Within DD-RSH-CAM, Cd_{W} in 2H-WSe2 is found to have a d_NN(Cd–Se) at q = +1 of 2.68 Å, a Cd dopant offset from the lattice site at q = +1 of 0.16 Å, a d_NN(Cd–Se) at q = 0 of 2.68 Å, a Cd dopant offset from the lattice site at q = 0 of 0.17 Å, a d_NN(Cd–Se) at q = -1 of 2.67 Å and a Cd dopant offset from the lattice site at q = -1 of 0.11 Å.